Nb2RhAu in P4/mmm / r²SCAN / CIELAB lightness L* 83 / CIELAB a* (+ red, − green) 1 / b* value 10 / CIELAB chroma C* 10
SrCaRh2N2 in P-4m2 / r²SCAN / shortest Rh–N bond length 1.87 Å / shortest Ca–N bond length 2.54 Å / shortest Sr–N bond length 2.72 Å
Cr3C2 in Cmcm / r²SCAN / average Cr Bader charge 1.04 e / average C Bader charge -1.56 e
C9H11Cl2NO2 in C2/m / r2SCAN+rVV10 / B/G 1.95 / compressional wave velocity 3.46 km/s / sound velocity vT (shear mode) 1.91 km/s / average sound velocity 2.13 km/s / characteristic Debye temperature Θ 301 K / minimal lattice thermal conductivity (k_min) 0.92 W/(m·K)